- HgMgO2 (C2/c, #15): r2SCAN lowest optical phonon at the zone centre (negative if imaginary) 40.85 cm⁻¹